HSE06 on r2SCAN geometries gives a Zn atom (bonded to 4 O; 3.16 Å from the defect) at an O vacancy (charge +2; the missing O was bonded to 1 Ga and 2 Zn; nearest metals Zn at 2.3 Å, Ga at 2.3 Å, Ga at 3.0 Å, Zn at 3.2 Å and Ga at 3.8 Å) in low-density amorphous structure of InGaZnO4 at 5.53 grams per cubic centimetre (remark: such values missed their lab check; a learned potential made the glass; includes a lasting rearrangement of the glass) a C_Q(⁶⁷Zn) of 34.3 MHz.